Computed values

## HfMoN2 (P-3m1)
PET-OMat-S (machine-learned potential) results
average volume per atom: 11.0 Å^3/atom

## Sc2Fe4O9 (P21/c)
PBE+U results
net spin moment: 0.00 μB per atom

## LaTaP2Cl2 (R-3m)
RPBE results
E_f: -0.62 eV per atom

## ScAlO3 (R3c), +1% biaxial strain in the (0001) plane
DFT-PBE results
remark: doubtful
average electron effective mass: 3.11 m0